DFT results

amorphous Si3N4 with 4.3 NH2 and 4.3 NH per nm², reaction N-H* + Hf(MeCp)2Me2 → N-Hf(MeCp)2Me* + CH4 (Hf(MeCp)2Me2 = dimethylbis(methylcyclopentadienyl)hafnium), 2.33 nm² cell, gas at 10 Pa by transition-state theory on optB88-vdW//r²SCAN+rVV10 (remark: r2SCAN+rVV10 missed its lab check on sticking probabilities; its edge-sharing tetrahedra may be unusually reactive; one patch of a glass that a learned potential made; the slab has a lower form) => log10 of the net rate per site in s⁻¹, ignoring competing reactions (150 °C) -3.7, log10 of the net rate per site in s⁻¹, ignoring competing reactions (250 °C) -3.6, log10 of the net rate per site in s⁻¹, ignoring competing reactions (350 °C) -3.5, log10 of the net rate per site in s⁻¹, ignoring competing reactions (450 °C) -3.5
amorphous HfO$_2$ surface with an OH density of 6.7 nm⁻², reaction O-H* + Ru(EtCp)2 → O-Ru(EtCp)* + EtCpH (Ru(EtCp)2 = bis(ethylcyclopentadienyl)ruthenium) at a full inhibitor layer of aniline (bound by aniline + OH* → C6H6N* + H2O; 4.2 per nm²), at a gas pressure of 10 Pa, in a 1.19 nm² simulation cell by transition-state theory on HSE06-D3(BJ)//r²SCAN+rVV10 (remark: not checked against measurements; from a constrained structure, not a true saddle; one patch of a glass that a learned potential made; the final products' energy is unknown; with estimated vibrations) => log10 of the net rate per site in s⁻¹, ignoring competing reactions (150 °C) -61.0, log10 of the net rate per site in s⁻¹, ignoring competing reactions (250 °C) -49.7, log10 of the net rate per site in s⁻¹, ignoring competing reactions (350 °C) -42.0
amorphous Ta$_2$O$_5$ surface with an OH density of 4.7 nm⁻², reaction SiMe3(NMe2) → SiMe3* + NMe2* (SiMe3(NMe2) = (dimethylamino)trimethylsilane), at a gas pressure of 10 Pa, in a 1.27 nm² simulation cell by transition-state theory on rev-vdW-DF2//r²SCAN+rVV10 (remark: this method missed its lab check on sticking probabilities; one patch of a glass that a learned potential made; the product can fall back, so it assumes a further step that takes 1 s; the slab has a lower form; with estimated vibrations) => log10 of the net rate per site in s⁻¹, ignoring competing reactions (150 °C) -1.9, log10 of the net rate per site in s⁻¹, ignoring competing reactions (250 °C) -4.3, log10 of the net rate per site in s⁻¹, ignoring competing reactions (350 °C) -5.9, log10 of the net rate per site in s⁻¹, ignoring competing reactions (450 °C) -7.0
amorphous Al$_2$O$_3$ surface with an OH density of 7.2 nm⁻², reaction O-H* + Hf(NMe2)4 → O-Hf(NMe2)3* + HNMe2 (Hf(NMe2)4 = tetrakis(dimethylamido)hafnium) at a full inhibitor layer of acetylacetone (enol) (bound by Hacac + OH* → C5H7O2* + H2O; 3.6 per nm²), less one molecule per cell,, at a gas pressure of 10 Pa, in a 1.11 nm² simulation cell by transition-state theory on ωB97M-V//r²SCAN+rVV10 (remark: not checked against measurements; an unconfirmed saddle; one patch of a glass that a learned potential made; the separated products may be too high; the slab has a lower form; with estimated vibrations) => log10 of the net rate per site in s⁻¹, ignoring competing reactions (150 °C) -11.1, log10 of the net rate per site in s⁻¹, ignoring competing reactions (250 °C) -10.5, log10 of the net rate per site in s⁻¹, ignoring competing reactions (350 °C) -10.0
bare W(110), reaction MoCl5 → MoCl4* + Cl* at a full inhibitor layer of butyl(dimethylamino)dimethylsilane (bound by SiMe2(nBu)(NMe2) → SiC8H20N* + ½ H2; 2.0 per nm²), less one molecule per cell,, 1.48 nm² cell, gas at 10 Pa by transition-state theory on optB88-vdW//r²SCAN+rVV10 (remark: not checked against measurements; from a constrained structure, not a true saddle; its electronic state is in doubt; other bonds change too; the product can fall back, so it assumes a further step that takes 1 s; with estimated vibrations) => log10 of the net rate per site in s⁻¹, ignoring competing reactions (250 °C) 0.6, log10 of the net rate per site in s⁻¹, ignoring competing reactions (400 °C) 0.6, log10 of the net rate per site in s⁻¹, ignoring competing reactions (550 °C) 0.7
methylated amorphous SiO2 (a model of SiOCH), with 2.8 Si-CH3 and 1.4 OH per nm², reaction O-H* + MoOCl4 → O-MoOCl3* + HCl, 1.45 nm² cell, gas at 10 Pa by transition-state theory on r²SCAN+rVV10 (remark: this method missed its lab check on sticking probabilities; one patch of a glass that a learned potential made; the slab may have a lower form) => log10 of the net rate per site in s⁻¹, ignoring competing reactions (150 °C) 1.0, log10 of the net rate per site in s⁻¹, ignoring competing reactions (250 °C) 0.6, log10 of the net rate per site in s⁻¹, ignoring competing reactions (350 °C) 0.4, log10 of the net rate per site in s⁻¹, ignoring competing reactions (450 °C) 0.3
clean (0001) surface of ruthenium, reaction [C5H7N2]* + Ru(tmm)(CO)3 → [C5H7N2]Ru(tmm)(CO)2* + CO (Ru(tmm)(CO)3 = tricarbonyl(trimethylenemethane)ruthenium) at a full inhibitor layer of 1,3-dimethylimidazol-2-ylidene (bound by IMe → C5H7N2* + ½ H2; 3.8 per nm²), less one molecule per cell,, at a gas pressure of 10 Pa, in a 1.57 nm² simulation cell by transition-state theory on r²SCAN+rVV10 (remark: not checked against measurements; from a constrained structure, not a true saddle; the product can fall back, so it assumes a further step that takes 1 s; the top may be a constrained point on the way into the layer; with estimated vibrations) => log10 of the net rate per site in s⁻¹, ignoring competing reactions (150 °C) -11.0, log10 of the net rate per site in s⁻¹, ignoring competing reactions (250 °C) -10.9, log10 of the net rate per site in s⁻¹, ignoring competing reactions (350 °C) -9.2
bare Cu(111), reaction [C2H5S]* + HfCp(NMe2)3 → NMe2* + [C2H5S]Hf(C5H5)(NMe2)2 (HfCp(NMe2)3 = (cyclopentadienyl)tris(dimethylamido)hafnium) at a full inhibitor layer of ethanethiol (bound by EtSH → C2H5S* + ½ H2; 6.1 per nm²), less one molecule per cell,, 1.48 nm² cell, gas at 10 Pa by transition-state theory on optB88-vdW//r²SCAN+rVV10 (remark: not checked against measurements; from a constrained structure, not a true saddle; the separated products may be too high; with estimated vibrations) => log10 of the net rate per site in s⁻¹, ignoring competing reactions (150 °C) -23.6, log10 of the net rate per site in s⁻¹, ignoring competing reactions (250 °C) -19.6, log10 of the net rate per site in s⁻¹, ignoring competing reactions (350 °C) -16.9